Q: What does DFT-PBEsol give for atomic hydrogen adsorbed on the (110) surface of NiAl (Pm$\bar{3}$m) (unreconstructed, with the step along [1-11], on the vicinal (5 4 -1) surface with terraces 10.5 Å wide, one H per 9.9 Å of step, with H at the step, bonded to 1 Ni of the step's edge and 1 Ni of the terrace) (remark: converged only to about 0.04 eV)?
A: The work function change relative to the clean surface is -0.05 eV.